1. a-In–Ga–Zn–O with cation ratio In:Ga:Zn = 3:2:1, O atom (bonded to 1 In, 1 Ga and 1 Zn; 3.20 Å from the defect) at interstitial H (charge +1; as a hydroxyl; nearest metals Ga at 2.3 Å, Zn at 2.5 Å, Ga at 2.7 Å, In at 2.7 Å and Ga at 3.0 Å): HSE06 on r2SCAN geometries (remark: such values missed their lab check; a learned potential made the glass) ¹⁷O QCC (C_Q) 5.15 MHz
2. a-In–Ga–Zn–O with cation ratio In:Ga:Zn = 1:1:4, O atom (bonded to 1 Ga and 3 Zn; 2.94 Å from the defect) at an O vacancy with one H 2.1 Å away (charge -1; as H on metal; the missing O was bonded to 1 Ga and 2 Zn; the metals nearest to the vacant site are Ga at 1.5 Å, Zn at 1.6 Å, Zn at 1.9 Å, Ga at 3.3 Å and Zn at 3.4 Å): LAK on r2SCAN geometries (remark: such values missed their lab check; a learned potential made the glass; it may ionize in a larger cell; metals trap two of the electrons, and in HSE06 such forms are almost never as stable as charge +1) ¹⁷O QCC (C_Q) 2.51 MHz
3. Ga-Zn-O in the amorphous phase (Ga:Zn at. ratio 1:5), O atom (bonded to 4 Zn; 2.73 Å from the defect) at interstitial H (charge +1; as a hydroxyl; nearest metals Zn at 2.3 Å, Zn at 2.3 Å, Zn at 2.4 Å, Zn at 2.6 Å and Zn at 2.9 Å): HSE06 on r2SCAN geometries (remark: such values missed their lab check; a learned potential made the glass; the sign means little, as η is near 1) ¹⁷O QCC (C_Q) -2.26 MHz
4. In-Zn-O in the amorphous phase (In:Zn at. ratio 1:1), O atom (bonded to 1 In and 3 Zn; 3.87 Å from the defect) at an O vacancy (charge +2; the missing O was bonded to 2 In and 2 Zn; nearest metals In at 2.2 Å, Zn at 2.3 Å, Zn at 2.5 Å, In at 2.7 Å and Zn at 2.9 Å): HSE06 on r2SCAN geometries (remark: such values missed their lab check; a learned potential made the glass; includes a lasting rearrangement of the glass) ¹⁷O QCC (C_Q) -2.53 MHz
5. a-In–Ga–Zn–O with cation ratio In:Ga:Zn = 2:1:3, O atom (bonded to 2 In, 1 Ga and 1 Zn; 3.23 Å from the defect) at an O vacancy (charge 0; the missing O was bonded to 3 In and 1 Zn; nearest metals Zn at 1.9 Å, In at 1.9 Å, In at 2.1 Å, In at 2.3 Å and Ga at 3.3 Å): LAK on r2SCAN geometries (remark: such values missed their lab check; a learned potential made the glass) ¹⁷O QCC (C_Q) -2.22 MHz
6. amorphous Ga-Zn oxide (Ga:Zn = 1:2), O atom (bonded to 4 Zn; 3.34 Å from the defect) at interstitial H (charge +1; as a hydroxyl; nearest metals Zn at 2.3 Å, Zn at 2.4 Å, Ga at 2.6 Å, Zn at 2.7 Å and Zn at 3.1 Å): HSE06 on r2SCAN geometries (remark: such values missed their lab check; a learned potential made the glass; includes a lasting rearrangement of the glass; the sign means little, as η is near 1) ¹⁷O QCC (C_Q) -1.72 MHz
7. a-In–Ga–Zn–O with cation ratio In:Ga:Zn = 1:2:1, O atom (bonded to 2 Ga and 1 Zn; to 1 In, 2 Ga and 1 Zn without the defect; 2.76 Å from the defect) at interstitial H (charge -1; as a hydroxyl; nearest metals Ga at 2.4 Å, Ga at 2.4 Å, In at 2.8 Å, Ga at 2.9 Å and Ga at 3.0 Å): LAK on r2SCAN geometries (remark: such values missed their lab check; a learned potential made the glass; it may ionize in a larger cell; metals trap two of the electrons, and in HSE06 such forms are almost never as stable as charge +1; includes a lasting rearrangement of the glass) ¹⁷O QCC (C_Q) 4.88 MHz
8. Ga-Zn-O in the amorphous phase (Ga:Zn at. ratio 1:1), O atom (bonded to 3 Ga at 1.85 to 1.87 Å), defect-free, melt-quenched sample 5: r²SCAN (remark: such values missed their lab check; a learned potential made the glass) ¹⁷O QCC (C_Q) 5.40 MHz, asymmetry η$_Q$ of the quadrupole coupling tensor 0.34
9. a-In–Ga–Zn–O with cation ratio In:Ga:Zn = 1:3:6, O atom (bonded to 2 In and 2 Zn; 2.40 Å from the defect) at an O vacancy holding one H (charge +1; as H on metal; the missing O was bonded to 1 Ga and 3 Zn; nearest metals Ga at 1.7 Å, Zn at 2.0 Å, Zn at 2.1 Å, Zn at 2.6 Å and Zn at 3.4 Å): LAK on r2SCAN geometries (remark: such values missed their lab check; a learned potential made the glass) ¹⁷O QCC (C_Q) 1.24 MHz
10. In-Zn-O in the amorphous phase (In:Zn at. ratio 1:3), O atom (bonded to 1 In and 4 Zn; 3.95 Å from the defect) at an O vacancy holding one H (charge -1; as H on metal; the missing O was bonded to 1 In and 3 Zn; nearest metals In at 1.5 Å, Zn at 1.8 Å, Zn at 1.9 Å, Zn at 2.2 Å and In at 3.3 Å): HSE06 on r2SCAN geometries (remark: such values missed their lab check; a learned potential made the glass; it may ionize in a larger cell; metals trap two of the electrons, and in HSE06 such forms are almost never as stable as charge +1; the sign means little, as η is near 1) ¹⁷O QCC (C_Q) -1.66 MHz
11. a-In–Ga–Zn–O with cation ratio In:Ga:Zn = 4:1:1, O atom (bonded to 4 In; 3.85 Å from the defect) at interstitial H (charge -1; as H on metal; nearest metals Ga at 1.6 Å, In at 2.8 Å, In at 3.1 Å, In at 3.3 Å and Ga at 3.3 Å): LAK on r2SCAN geometries (remark: such values missed their lab check; a learned potential made the glass; usually not the lowest form at this charge) ¹⁷O QCC (C_Q) 1.82 MHz
12. In-Zn-O in the amorphous phase (In:Zn at. ratio 2:1), O atom (bonded to 4 In; 2.92 Å from the defect) at an O vacancy holding two H (charge +2; as one H on metal and a hydroxyl; the missing O was bonded to 2 In and 2 Zn; nearest metals Zn at 2.2 Å, In at 2.2 Å, Zn at 2.3 Å, In at 2.6 Å and In at 2.9 Å): HSE06 on r2SCAN geometries (remark: such values missed their lab check; a learned potential made the glass; includes a lasting rearrangement of the glass) ¹⁷O QCC (C_Q) 2.10 MHz
13. amorphous Ga2O3, O atom (bonded to 3 Ga; 3.05 Å from the defect) at an O vacancy holding two H (charge +2; as one H on metal and a hydroxyl; the missing O was bonded to 3 Ga; nearest metals Ga at 1.8 Å, Ga at 1.9 Å, Ga at 2.3 Å, Ga at 3.0 Å and Ga at 3.7 Å): LAK on r2SCAN geometries (remark: such values missed their lab check; a learned potential made the glass) ¹⁷O QCC (C_Q) 6.03 MHz
14. amorphous Ga-Zn oxide (Ga:Zn = 2:1), O atom (bonded to 3 Ga; 3.61 Å from the defect) at an O vacancy with two H 3.4 and 5.8 Å away (charge +2; as one H on metal and a hydroxyl; the missing O was bonded to 2 Ga and 1 Zn; the metals nearest to the vacant site are Ga at 1.7 Å, Ga at 2.0 Å, Zn at 2.2 Å, Ga at 3.3 Å and Zn at 3.4 Å): HSE06 on r2SCAN geometries (remark: such values missed their lab check; a learned potential made the glass; includes a lasting rearrangement of the glass) ¹⁷O QCC (C_Q) 4.78 MHz
15. amorphous In-Ga oxide (In:Ga = 2:1), O atom (bonded to 3 In; 3.66 Å from the defect) at interstitial H (charge +1; as a hydroxyl; nearest metals In at 2.5 Å, In at 2.6 Å, In at 2.7 Å, In at 2.7 Å and Ga at 3.2 Å): r²SCAN (remark: such values missed their lab check; a learned potential made the glass) ¹⁷O QCC (C_Q) 5.23 MHz, asymmetry η$_Q$ of the quadrupole coupling tensor 0.41
16. In-Ga-O in the amorphous phase (In:Ga at. ratio 3:1), O atom (of a hydroxyl; neighbours In at 2.29 Å (which has 6 O), In at 2.40 Å (6 O), In at 2.44 Å (6 O); H at 0.981 Å; 0.98 Å from the defect) at interstitial H (charge +1; as a hydroxyl; nearest metals In at 2.5 Å, In at 2.7 Å, In at 2.9 Å, In at 3.2 Å and In at 3.3 Å): HSE06 on r2SCAN geometries (remark: such values missed their lab check; a learned potential made the glass) ¹⁷O QCC (C_Q) -5.60 MHz, asymmetry η$_Q$ of the quadrupole coupling tensor 0.54
17. Ga-Zn-O in the amorphous phase (Ga:Zn at. ratio 5:1), O atom (bonded to 2 Ga and 1 Zn at 1.81 to 2.07 Å), defect-free, melt-quenched sample 8: HSE06 on r2SCAN geometries (remark: such values missed their lab check; a learned potential made the glass) ¹⁷O QCC (C_Q) 5.04 MHz
18. amorphous In-Ga-Zn oxide (In:Ga:Zn = 1:4:1), O atom (bonded to 3 Ga at 1.80 to 2.08 Å), defect-free, quenched sample 7: HSE06 on r2SCAN geometries (remark: such values missed their lab check; a learned potential made the glass) ¹⁷O QCC (C_Q) 4.61 MHz
19. In-Zn-O in the amorphous phase (In:Zn at. ratio 5:1), O atom (bonded to 3 In; 3.22 Å from the defect) at an O vacancy (charge +2; the missing O was bonded to 1 In and 2 Zn; nearest metals Zn at 2.0 Å, Zn at 2.1 Å, In at 2.3 Å, Zn at 3.2 Å and In at 3.6 Å): r²SCAN (remark: such values missed their lab check; a learned potential made the glass) ¹⁷O QCC (C_Q) 3.34 MHz, asymmetry η$_Q$ of the quadrupole coupling tensor 0.28
20. In-Zn-O in the amorphous phase (In:Zn at. ratio 1:2), O atom (bonded to 4 In at 2.22 to 2.47 Å), defect-free, melt-quenched sample 7: r²SCAN (remark: such values missed their lab check; a learned potential made the glass) ¹⁷O QCC (C_Q) -1.91 MHz, asymmetry η$_Q$ of the quadrupole coupling tensor 0.57
21. In-Ga-O in the amorphous phase (In:Ga at. ratio 1:1), O atom (bonded to 2 In and 1 Ga; 3.55 Å from the defect) at an O vacancy (charge +2; the missing O was bonded to 1 In and 3 Ga; nearest metals Ga at 2.2 Å, Ga at 2.3 Å, Ga at 2.3 Å, In at 2.7 Å and Ga at 3.0 Å): r²SCAN (remark: such values missed their lab check; a learned potential made the glass) ¹⁷O QCC (C_Q) 5.48 MHz, asymmetry η$_Q$ of the quadrupole coupling tensor 0.21
22. a-In–Ga–Zn–O with cation ratio In:Ga:Zn = 10:1:1, O atom (bonded to 3 In and 1 Zn; 3.73 Å from the defect) at interstitial H (charge +1; as a hydroxyl; nearest metals In at 2.6 Å, In at 2.6 Å, Zn at 2.7 Å, In at 2.8 Å and In at 3.3 Å): LAK on r2SCAN geometries (remark: such values missed their lab check; a learned potential made the glass) ¹⁷O QCC (C_Q) 2.05 MHz
23. amorphous In-Ga oxide (In:Ga = 1:5), O atom (bonded to 1 In and 2 Ga; 3.08 Å from the defect) at an O vacancy (charge +2; the missing O was bonded to 1 In and 2 Ga; nearest metals Ga at 2.1 Å, In at 2.3 Å, Ga at 3.1 Å, Ga at 3.5 Å and In at 3.6 Å): r²SCAN (remark: such values missed their lab check; a learned potential made the glass) ¹⁷O QCC (C_Q) 5.98 MHz, asymmetry η$_Q$ of the quadrupole coupling tensor 0.52
24. a-In–Ga–Zn–O with cation ratio In:Ga:Zn = 3:1:1, O atom (bonded to 2 In and 1 Ga at 1.91 to 2.13 Å), defect-free, melt-quenched sample 5: r²SCAN (remark: such values missed their lab check; a learned potential made the glass) ¹⁷O QCC (C_Q) 5.59 MHz, asymmetry η$_Q$ of the quadrupole coupling tensor 0.71